Calculated properties

According to r2SCAN+rVV10, La₄ReBr₅ in C2/m has an average atomic basin volume of lanthanum from Bader analysis of 24.5 Å3, an average atomic basin volume of rhenium from Bader analysis of 35.3 Å3 and an average atomic basin volume of bromine from Bader analysis of 40.4 Å3.

At the r2SCAN level, Zr₄Fe₄Si₇ in I4/mmm shows an average atomic basin volume of zirconium from Bader analysis of 13.9 Å3, an average atomic basin volume of iron from Bader analysis of 11.9 Å3 and an average atomic basin volume of silicon from Bader analysis of 15.9 Å3.

According to r2SCAN, PdAu₁₄Sn in Amm2 has an average atomic basin volume of palladium from Bader analysis of 16.2 Å3, an average atomic basin volume of gold from Bader analysis of 17.8 Å3 and an average atomic basin volume of tin from Bader analysis of 16.3 Å3.

At the r2SCAN level, Mg₄PdZn₂ in R3̄m shows an average atomic basin volume of magnesium from Bader analysis of 7.3 Å3, an average atomic basin volume of palladium from Bader analysis of 30.8 Å3 and an average atomic basin volume of zinc from Bader analysis of 34.7 Å3.